Computed values

[r²SCAN] AgGa2 (I4/mcm): electric field gradient (EFG) Vzz at silver nuclei = -3.50 ×10²¹ V/m², Ag quadrupolar asymmetry parameter ηQ = 0.00, electric field gradient (EFG) Vzz at gallium nuclei = 4.20 ×10²¹ V/m², Ga quadrupolar asymmetry parameter ηQ = 0.29, magnitude of e²qQ/h at the Ga site = 17.4 MHz, highest-frequency Ga NQR line = 8.80 MHz
[r²SCAN] Cu1 Rh6 Sc5 (Immm): ρλ product along the least favorable axis = 19.7 ×10⁻¹⁶ Ω m²
[r²SCAN] Cu2 In5 Ti4 (P2/m): ρλ product along the least favorable axis = 61.1 ×10⁻¹⁶ Ω m²
[r²SCAN] Ce2 Cu1 Ni3 Si4 (P-4m2): intraband plasma frequency = 2.78 eV, rms band velocity at the Fermi level = 2.79 ×10⁵ m/s, product of resistivity and mean free path = 20.7 ×10⁻¹⁶ Ω m², lowest plasma frequency ωp = 2.03 eV, ωp,max = 3.09 eV, ρλ along the most favorable axis = 17.4 ×10⁻¹⁶ Ω m²